[PBEsol on r2SCAN geometries] Pb on Pd's site in amorphous Pd78Cu6Si16, mean over sites (remark: the same calculation in r2SCAN missed its lab check; a learned potential made the glass; only 1 site gave a value; sites were chosen for an easy hop of the host's atom): vacancy-hop activation energy relative to Pd self-diffusion (migration barrier difference minus binding energy) = -0.26 eV
[PBEsol on r2SCAN geometries] Pd-site Al in amorphous Pd80Si20, averaged over sites (remark: the same calculation in r2SCAN missed its lab check; a learned potential made the glass; some hops end in hardly any well; some hops differ from the host atom's; sites were chosen for an easy hop of the host's atom): vacancy-hop activation energy relative to Pd self-diffusion (migration barrier difference minus binding energy) = -0.03 eV
[PBEsol on r2SCAN geometries] W on Pd's site in amorphous Pd80Si20, mean over sites (remark: the same calculation in r2SCAN missed its lab check; a learned potential made the glass; only 2 sites gave a value; sites were chosen for an easy hop of the host's atom): vacancy-hop activation energy relative to Pd self-diffusion (migration barrier difference minus binding energy) = 0.60 eV